BaSn2Sb2 (space group R-3m), element: Sn by r²SCAN -> maximum isomer shift difference Δδ between ¹¹⁹Sn sites 0.00 mm/s, peak separation of the ¹¹⁹Sn quadrupole doublet 0.32 mm/s